r²SCAN+SOC gives the (311) surface of Cu3Sn (Pm-3m) (10.3 Å film) a density of states within about 0.2 eV of the Fermi level of 0.316 states/eV per atom.

LDA gives Ca₂Cu₂Si(010) (C2/c, #15) (11.0 Å thick film) a density of states within about 0.2 eV of the Fermi level of 0.462 states/eV per atom.